Computed values

[PBEsol] AgZnAlSe3 (Cm): cell volume per atom = 23.5 Å³ per atom
[r2SCAN] S (Cmcm): computed smallest direct gap = 1.604 eV
[PBEsol] Mo6GaSi (Pm-3): computed energy band gap = 0.00 eV
[HSE06] hexagonal V4ZnC2P (P-6m2, No. 187): computed energy band gap = 0.00 eV